Computed values

MgIrRhAl intermetallic in F4̄3m, neutral aluminum-on-rhodium antisite defect (AlRh), calculated in a cell of 32 atoms
functional: HSE12s
density of states within about 0.4 eV of the Fermi level: 0.178 states/eV per atom

Pd₂Au₂Zn intermetallic in Fmmm
functional: r2SCAN+SOC
density of states within about 0.4 eV of the Fermi level: 0.273 states/eV per atom

yttrium indium telluride Y₁₀In₃Te₃ in P6̄2m, substitutional selenium on the tellurium site (SeTe), 1 out of 6
functional: HSE06 hybrid DFT
density of states within about 0.4 eV of the Fermi level: 0.553 states/eV per atom

TiNbV₄ intermetallic in F4̄3m
functional: HSE06 hybrid DFT
density of states within about 0.4 eV of the Fermi level: 1.406 states/eV per atom

Sc3GaO in Cmcm
functional: TASK
density of states within about 0.4 eV of the Fermi level: 0.552 states/eV per atom

hafnium telluride Hf₃Te₂ in I4/mmm, substitutional scandium on the hafnium site (ScHf) (10-fold site), 1 out of 15
functional: HSE06+D3(BJ)
density of states within about 0.4 eV of the Fermi level: 0.384 states/eV per atom

CuMn2Ge2 in Pmma, neutral Cu interstitial, 30-atom cell
functional: HISS
density of states within about 0.4 eV of the Fermi level: 0.250 states/eV per atom
spin polarisation near the Fermi level: -1.81 %
net spin moment of the cell: 43.38 μB
largest spin moment on one atom: 3.955 μB

C₃Ga₂N₃V₈ in P3̄m1
functional: DFT (PBEsol)
density of states within about 0.4 eV of the Fermi level: 0.601 states/eV per atom
shear modulus (Hill average): 150.3 GPa
Young's modulus (Hill average): 372.8 GPa
elastic constant C11: 441.6 GPa
elastic constant C12: 141.2 GPa
elastic constant C13: 147.3 GPa

IrRhZnAl intermetallic in F4̄3m, substitutional silver on the rhodium site (AgRh), 1 out of 8
functional: optPBE-vdW
density of states within about 0.4 eV of the Fermi level: 0.283 states/eV per atom

Mg2IrCuO6 in R3
functional: r2SCAN+SOC
density of states within about 0.4 eV of the Fermi level: 0.509 states/eV per atom

ordered Hf₀.₂₅Ti₀.₇₅MoC₂ in P2/m, neutral vacancy on the carbon sublattice (VC) (site 3 of 3), calculated in a cell of 32 atoms
functional: r2SCAN-L
density of states within about 0.4 eV of the Fermi level: 0.349 states/eV per atom

iron aluminum silicide Fe₃AlSi₂ in P6/mmm
functional: DFT (PBEsol)
density of states within about 0.4 eV of the Fermi level: 0.653 states/eV per atom
spin polarisation near the Fermi level: -54.49 %
largest spin moment on one atom: 1.385 μB
magnetocrystalline anisotropy (positive for an easy axis): 0.103 meV/atom
magnetocrystalline anisotropy per volume (positive for an easy axis): 1.261 MJ/m³
orbital moment of the most magnetic element: 0.048 μB

RuCoNi₂ intermetallic in P6̄m2
functional: DFT-LDA
density of states within about 0.4 eV of the Fermi level: 1.381 states/eV per atom
spin polarisation near the Fermi level: -28.76 %
largest spin moment on one atom: 1.691 μB

tantalum niobium silicide Ta₂NbSi₂ in P4/mbm, substitutional manganese on the niobium site (MnNb), 1 out of 6
functional: PBEsol+SOC
density of states within about 0.4 eV of the Fermi level: 0.538 states/eV per atom
net spin moment of the cell: 3.248 μB
largest spin moment on one atom: 2.889 μB
largest orbital moment on one atom, in size: 0.132 μB

C₃N₄Zr₇ in Cm, neutral vacancy on the carbon sublattice (VC) (site 2 of 3), calculated in a cell of 42 atoms
functional: r2SCAN+D3(BJ)
density of states within about 0.4 eV of the Fermi level: 0.258 states/eV per atom

antiperovskite AlCTi₃
functional: AM05
density of states within about 0.4 eV of the Fermi level: 0.669 states/eV per atom

cubic perovskite BaMoO₃ in Pm3̄m
functional: MGGAC
density of states within about 0.4 eV of the Fermi level: 0.415 states/eV per atom

hcp metallic silver in P6₃/mmc, substitutional niobium impurity (NbAg), x_Nb = 4.17%
functional: DFT-LDA
density of states within about 0.4 eV of the Fermi level: 0.385 states/eV per atom

BaGaGePbPt in Aem2
functional: HSE06 hybrid DFT
density of states within about 0.4 eV of the Fermi level: 0.315 states/eV per atom

calcium platinum copper arsenide Ca₂Pt₃CuAs₄ in C222, substitutional lead on the arsenic site (PbAs) (site 2 of 3), 1 out of 12
functional: optPBE-vdW
density of states within about 0.4 eV of the Fermi level: 0.383 states/eV per atom

barium platinum phosphide BaPtP₂ in P2/m, neutral vacancy on the phosphorus sublattice (VP), calculated in a cell of 32 atoms
functional: r2SCAN meta-GGA
density of states within about 0.4 eV of the Fermi level: 0.160 states/eV per atom

YRuCu intermetallic in C2/m
functional: BEEF-vdW
density of states within about 0.4 eV of the Fermi level: 0.684 states/eV per atom

ordered W₀.₅Mo₀.₅Si₀.₅Ge₁.₅ in Amm2
functional: r2SCAN+SOC
density of states within about 0.4 eV of the Fermi level: 0.180 states/eV per atom

Ti2Nb2GaC3 in P63/mmc, Zr substituting for Ti, 8.33% Zr
functional: r2SCAN+SOC
density of states within about 0.4 eV of the Fermi level: 0.427 states/eV per atom